Calculated properties

According to HSE06 hybrid DFT, the neutral V(Sc) defect (13-fold site) in Sc₃Rh₂Ag [No. 123] (24 atoms per supercell) has a D(E) averaged from about 0.4 eV below to about 0.4 eV above E_F of 0.430 states/eV per atom.

At the DFT (PBEsol) level, the Mn₂CoAl₂B₂(100) surface [No. 65] (7.1 Å slab) shows a γ_surf of 3.43 J m⁻².

According to r²SCAN+SOC, In substituting for Sn in YRh2Sn [P63/mmc] (1 in 8) (remark: doubtful: it includes the strain energy of another functional's geometry) has a substitution energy of 0.45 eV.

According to M11, the neutral V(Na) defect (site 2 of 2) in Na₃BrI₂ [No. 71] (30 atoms per supercell) (remark: doubtful) has a total magnetic moment per cell of 1 μ_B.

At the SevenNet-l3i5 (machine-learned potential) level, the Ir(Pt) defect in PtPd₃ [No. 187] (1 out of 9) shows a substitution energy of 0.37 eV.

According to r2SCAN meta-GGA, the Cl(O) defect (site 3 of 3) in CsNbP₂O₈ [No. 12] (1 out of 24) has a total magnetic moment per cell of 1 μ_B and a maximum local spin moment of 0.493 μ_B.

At the HSE06 hybrid DFT level, the TiMoCu(100) surface [No. 129] (7.8 Å slab) (remark: doubtful: it includes the strain energy of another functional's geometry) shows a γ_surf of 2.76 J m⁻².

According to optPBE-vdW, BaSrAu2P2 [I-4m2] has a D(E) averaged from about 0.4 eV below to about 0.4 eV above E_F of 0.278 states/eV per atom.